Simulation summary

r2SCAN+rVV10 with HSE06 band edges predicts that a Te-on-Zn antisite defect (TeZn) in ordered ZnTe0.25Se0.75 (P-43m) has an emission width at 300 K (electron capture at charge +1) of 0.37 eV.